First-principles data

Q: What does rev-vdW-DF2 give for atomic Rh adsorbed on Al/Rh-terminated RhAl(110) precovered with 11.9 Al per nm² (1.01 nm² cell)?
A: The minimum bond length from adsorbed-species rhodium to surface aluminum is 2.55 Å and the nearest-neighbour distance from adsorbate Rh to surface Rh is 3.00 Å.